Calculated properties

r²SCAN run on Ca2PI in R-3m finished: formation energy = -1.64 eV per atom
r²SCAN run on V2ZnC (vanadium zinc carbide) in P63/mmc finished: formation energy = -0.43 eV per atom
r²SCAN run on intermetallic Sc11Os4 in Fm-3m finished: formation energy = -0.39 eV per atom
r2SCAN+rVV10 run on Li2MgSiS4 in Pmn21 finished: formation energy = -1.34 eV per atom
r2SCAN+rVV10 run on AsHoOZn in P4/nmm finished: formation energy = -2.08 eV per atom
r²SCAN run on Y6TaO12 (yttrium tantalum oxide) in R-3 finished: formation energy = -3.65 eV per atom
HSE06 run on CdAl4Sb4S in Cm finished: formation energy = -0.40 eV per atom
r2SCAN+rVV10 run on Sc2SnTe4 (scandium tin telluride) in C2/m finished: formation energy = -1.07 eV per atom